Simulation summary

Ru(10-10) deposited on RuP2(101) / r²SCAN+rVV10 / shortest distance across: 2.19 Å / interface dipole: 0.02 eV
P63/mmc C(0001) on I-42d CuGaTe2(110) / r²SCAN+rVV10 / shortest distance across: 3.60 Å / interface dipole: -0.20 eV